First-principles data

Task: estimate the r2SCAN meta-GGA result for LiGdO₂ [Cmc2₁].
Answer: volume 11.3 Å^3/atom

Task: estimate the DFT (PBE) result for Tb₂NH₃ [Pn3̄m].
Answer: G 61 GPa and E-modulus 152 GPa